one-shot HSE06 on r2SCAN+rVV10 orbitals and geometries gives a polar o-phase (Pca21) Hf0.5Zr0.5O2 (101) film with 8 layers of metal ions and vacuum on both sides (polar axis [001], Hf planes alternating with Zr planes, O → 2 F substitution at a coverage of 3 per 37 Å² on each surface) (remark: not checked against measurements; includes the effect of the field from its faces' net charge; the bare film is only metastable; it may have no barrier to the lower form; only metastable) a reaction energy relative to the bare film per O replaced by 2 F, consuming HF and releasing H2O (negative if favorable) of -2.038 eV.